Computed values

Calculations on the O(As)-O(As) associate in zincblende GaAs (space group F-43m) (charge +2, C2v symmetry) with PBEsol at r²SCAN's lattice yield a mean distance from O to 3 Ga neighbours (for the other of the defect's two O, 64-site cell, one k-point) of 2.005 Å and a mean distance from O to 3 Ga neighbours (for one of the defect's two O, 64-site cell, one k-point) of 2.005 Å.